| crystal | symmetry | functional | remark | mixing energy relative to Ga₆N₂P₃As and Al₆N₂P₃As in the Cm structure [meV per atom] |
|---|---|---|---|---|
| monoclinic Al₃Ga₃N₂P₃As | Cm | DFT-HSE06 | doubtful: it includes the strain energy of another functional's geometry | 8.478 |